[r2SCAN] NbP (niobium monophosphide) [I41md, #109], free-standing (100) slab, 0.67 nm thick,, 4 atomic layers, with 2.6 H atoms/nm² adsorbed in an ordered layer on the top face, 300 K, current along [010] (remark: not checked against measurements): width-normalized ballistic conductance = 3.16 G₀/nm, conductance per unit cross-section in the ballistic limit = 0.365 ×10¹⁵ S/m², ballistic conductance per area normalized to the bulk value = 6.05, (σ/τ)/(σ/τ)_bulk at equal constant τ = 2.97, ballistic conductance normalized to the clean-film value in the same crystallographic direction = 0.772
[PBEsol] (0001) face of beta-Si3N4 carrying 6.0 NH2 sites and 6.0 NH sites per nm², band of the antisymmetric N-H stretch of weakly hydrogen-bonded NH2 bonded to Si (3 modes per cell) at the reacting site before the step N-H* + SiPh(OMe)3 → N-SiPh(OMe)2* + MeOH, 1.5 nm² cell (remark: such values missed their lab check in r2SCAN+rVV10): mean harmonic wavenumber weighted by IR intensity = 3509 cm⁻¹
[r2SCAN] In2O3 in the amorphous state, O atom (bonded to 3 In at 2.13 to 2.26 Å), defect-free, quenched sample 5 (remark: such values missed their lab check; a learned potential made the glass; the sign means little, as η is near 1): ¹⁷O QCC (C_Q) = 2.96 MHz, electric field gradient asymmetry parameter = 0.95
[HSE06 ΔSCF on r2SCAN geometries] amorphous 1:4:1 indium-gallium-zinc oxide, Ga atom (neighbours O at 1.84, 1.86 and 1.94 Å; H at 1.58 Å; nearest metal Ga at 3.09 Å; 1.58 Å from the defect) at an O vacancy holding one H (charge +1; as H on metal; the missing O was bonded to 2 Ga and 1 Zn; nearest metals Ga at 1.7 Å, Ga at 2.2 Å, Zn at 2.7 Å, Ga at 2.9 Å and Ga at 3.5 Å) (remark: not checked against measurements; a learned potential made the glass; without the cell's charged background, about 0.2 eV higher per unit of positive charge): core-electron binding energy shift ΔCEBE of Ga 2p from the Ga mean in the defect-free film = 0.13 eV